Computed values

r²SCAN run on YNi2Ge3 [I4/mmm] finished: spectral width of the indefinite-permittivity range = 0.00 eV, interband ε_2 averaged over 800–2500 nm = 33
r²SCAN run on CaLaPt5Ge2 [P4/mmm] finished: spectral width of the indefinite-permittivity range = 0.00 eV, interband ε_2 averaged over 800–2500 nm = 36
r²SCAN run on Y-Cu-Au compound Y5CuAu4 [P4/mmm] finished: spectral width of the indefinite-permittivity range = 0.00 eV, interband ε_2 averaged over 800–2500 nm = 29
r²SCAN run on La-Ni-Zn compound LaNi2Zn [Pmmn] finished: spectral width of the indefinite-permittivity range = 0.00 eV, interband ε_2 averaged over 800–2500 nm = 41
r²SCAN run on Ba-Ag-Ga compound BaAg3Ga [Fmm2] finished: spectral width of the indefinite-permittivity range = 0.00 eV, interband ε_2 averaged over 800–2500 nm = 40
r²SCAN run on strontium palladium arsenide (SrPd2As2) [P4/nmm] finished: spectral width of the indefinite-permittivity range = 0.00 eV, interband ε_2 averaged over 800–2500 nm = 38
r²SCAN run on BaCu6Sn2 [P4/mmm] finished: spectral width of the indefinite-permittivity range = 0.00 eV, interband ε_2 averaged over 800–2500 nm = 35
r²SCAN run on Au-Cu-Ga compound Au2CuGa [P4/mmm] finished: spectral width of the indefinite-permittivity range = 0.00 eV, interband ε_2 averaged over 800–2500 nm = 22
r²SCAN run on Ba-Zn compound BaZn2 [Imma] finished: spectral width of the indefinite-permittivity range = 0.00 eV, interband ε_2 averaged over 800–2500 nm = 36
r²SCAN run on Mg-Ru-Ga compound Mg3Ru2Ga3 [P-62m] finished: spectral width of the indefinite-permittivity range = 0.00 eV, interband ε_2 averaged over 800–2500 nm = 37
r²SCAN run on Er-Zn-Ga compound ErZnGa [P63mc] finished: spectral width of the indefinite-permittivity range = 0.09 eV, interband ε_2 averaged over 800–2500 nm = 20
r²SCAN run on LaAg3Ga [Cm] finished: spectral width of the indefinite-permittivity range = 0.00 eV, interband ε_2 averaged over 800–2500 nm = 49
r²SCAN run on BaMgRh [P4/nmm] finished: spectral width of the indefinite-permittivity range = 0.00 eV, interband ε_2 averaged over 800–2500 nm = 21
r²SCAN run on Sr3AuIn [C2/m] finished: spectral width of the indefinite-permittivity range = 0.00 eV, interband ε_2 averaged over 800–2500 nm = 34
r²SCAN run on La2RhCuAs2O2 [P-4m2] finished: spectral width of the indefinite-permittivity range = 1.20 eV, interband ε_2 averaged over 800–2500 nm = 4.7
r²SCAN run on strontium platinum zinc germanide (Sr2Pt3ZnGe4) [P-4m2] finished: spectral width of the indefinite-permittivity range = 0.00 eV, interband ε_2 averaged over 800–2500 nm = 29
r²SCAN run on NiRh [C2/m] finished: spectral width of the indefinite-permittivity range = 0.00 eV, interband ε_2 averaged over 800–2500 nm = 66
r²SCAN run on calcium lanthanum palladium germanide (CaLaPd4Ge2) [P-6m2] finished: spectral width of the indefinite-permittivity range = 0.00 eV, interband ε_2 averaged over 800–2500 nm = 18
r2SCAN+rVV10 run on barium rhodium nitride (Ba2RhN) [P4/mmm] finished: spectral width of the indefinite-permittivity range = 0.17 eV, interband ε_2 averaged over 800–2500 nm = 11
r²SCAN run on Sr-Pt compound Sr2Pt [P-62m] finished: spectral width of the indefinite-permittivity range = 0.00 eV, interband ε_2 averaged over 800–2500 nm = 34
r²SCAN run on Sc3PS2 [Immm] finished: spectral width of the indefinite-permittivity range = 0.00 eV, interband ε_2 averaged over 800–2500 nm = 6.4
r²SCAN run on hexagonal PtSn finished: spectral width of the indefinite-permittivity range = 0.37 eV, interband ε_2 averaged over 800–2500 nm = 14
r²SCAN run on Mg-Ir-In compound Mg2IrIn [P63/mmc] finished: spectral width of the indefinite-permittivity range = 0.00 eV, interband ε_2 averaged over 800–2500 nm = 27
r²SCAN run on Ba-La-Co compound BaLa8Co4 [I4/m] finished: spectral width of the indefinite-permittivity range = 0.00 eV, interband ε_2 averaged over 800–2500 nm = 44
r²SCAN run on La2Pt4Ge3Bi [P-4m2] finished: spectral width of the indefinite-permittivity range = 0.00 eV, interband ε_2 averaged over 800–2500 nm = 31
r²SCAN run on Tb-Ni-Ga compound Tb6Ni2Ga [Immm] finished: spectral width of the indefinite-permittivity range = 0.00 eV, interband ε_2 averaged over 800–2500 nm = 41
r²SCAN run on In-Ga compound InGa5 [Immm] finished: spectral width of the indefinite-permittivity range = 0.00 eV, interband ε_2 averaged over 800–2500 nm = 96
r²SCAN run on Sr3Au8 [Immm] finished: spectral width of the indefinite-permittivity range = 0.00 eV, interband ε_2 averaged over 800–2500 nm = 30
r²SCAN run on Sc-Mg-Zr compound ScMgZr2 [P4/mmm] finished: spectral width of the indefinite-permittivity range = 0.00 eV, interband ε_2 averaged over 800–2500 nm = 34
r²SCAN run on Mg-Ag-Zn compound MgAg2Zn [P4/mmm] finished: spectral width of the indefinite-permittivity range = 0.00 eV, interband ε_2 averaged over 800–2500 nm = 9.7
r²SCAN run on La-Cu-Zn compound La2Cu15Zn2 [R-3m] finished: spectral width of the indefinite-permittivity range = 0.00 eV, interband ε_2 averaged over 800–2500 nm = 59
r²SCAN run on Sc-Zn-Al compound Sc2Zn3Al [P63/mmc] finished: spectral width of the indefinite-permittivity range = 0.00 eV, interband ε_2 averaged over 800–2500 nm = 43